Rh2O3(II)-type gallium sesquioxide(010) slab, 5.0-Å-thick slab by LDA -> ionization energy 6.83 eV
copper aluminium ditelluride (CuAlTe$_2$), two-dimensional crystal by LDA -> ionization energy 4.69 eV
Ga$_6$Te$_3$SeS$_2$ [Cm], two-dimensional crystal, 2L by r²SCAN+D3(BJ) (remark: doubtful) -> ionization energy 5.27 eV
MgCdSSe [Pmc21], (010) surface, 14.4 Å film by r2SCAN -> ionization energy 6.38 eV
ZrLiCsF$_6$(11$\bar{2}$0) slab [P312], 5.5-Å-thick slab by LDA -> ionization energy 9.01 eV
ordered Hg$_{0.75}$Zn$_{0.25}$Te(100) slab [I$\bar{4}$2m], 16.0-Å-thick slab by PBEsol -> ionization energy 5.09 eV
MoCu$_2$Se$_4$, W on the Mo site in a sheet, on 1 of 4 sublattice sites by HSE06 -> ionization energy 5.87 eV
Sn$_2$SrRb$_2$Se$_4$(010) slab [C2/m], 4.2-Å-thick slab by HISS -> ionization energy 5.00 eV
RuW$_2$HfO$_8$(010) slab [Cmm2], 3.4-Å-thick slab by r²SCAN+rVV10 -> ionization energy 6.68 eV
ordered In$_{0.75}$Ga$_{0.25}$P(100) slab [I$\bar{4}$2m], 11.5-Å-thick slab by HSE06 -> ionization energy 5.70 eV
hafnium(IV) sulfide (HfS$_2$) [Fd$\bar{3}$m], (001)-oriented surface, 7.7-Å-thick slab by r²SCAN+D3(BJ) -> ionization energy 5.99 eV
Al$_2$B$_2$P$_3$Sb(11$\bar{2}$0) slab [R3m], 9.1-Å-thick slab by LDA -> ionization energy 5.05 eV
NaBi2NbO6 [P21/c], (010) surface, 12.1 Å film by r2SCAN -> ionization energy 5.96 eV
ordered Mg$_{0.4}$Cd$_{0.6}$Te(100) slab [C2], 20.4-Å-thick slab by HSE03 -> ionization energy 5.64 eV
AlIrMnNb(110) slab [F$\bar{4}$3m], 10.7-Å-thick slab by HSE06 -> ionization energy 4.91 eV
PdTeI$_2$ [P2$_1$/m], two-dimensional crystal, 2L by HSE06+D3(BJ) -> ionization energy 5.89 eV
PdEuKO$_3$(100) slab [C2/m], 6.3-Å-thick slab by r2SCAN -> ionization energy 3.18 eV
c-elemental silicon(311) slab, H-terminated 9.8 Å slab by LDA -> ionization energy 5.09 eV
Sn$_4$CdSe$_5$(110) slab [I4/mmm], 11.8-Å-thick slab by HSE06 (remark: doubtful: this k-mesh is coarse for a metal) -> ionization energy 4.35 eV
NaLiTa2S4 [P-3m1], (11-20) surface, 8.3 Å film by mBEEF -> ionization energy 3.89 eV
K$_2$S$_2$O$_5$(010) slab [P2$_1$/m], 9.2-Å-thick slab by PBEsol -> ionization energy 5.72 eV
IrAgCs$_2$Cl$_6$(110) slab [Fm$\bar{3}$m], 7.1-Å-thick slab by PBEsol -> ionization energy 5.42 eV
USbAsO$_6$ [Cm], two-dimensional crystal, 2L by r²SCAN+D3(BJ) (remark: doubtful) -> ionization energy 5.72 eV
PtHfS$_4$ [C2/m], two-dimensional crystal, 2L by LDA -> ionization energy 5.89 eV